{"compound": "BaSr2S3", "space_group": "Immm", "method": "PET-OMAD-S (machine-learned potential)", "softest optical mode frequency at q = 0 (negative if unstable) [cm^-1]": -88.63}
{"compound": "Sc2Se2Te", "space_group": "R-3m, rhombohedral", "method": "rVV10", "softest optical mode frequency at q = 0 (negative if unstable) [cm^-1]": 59.18}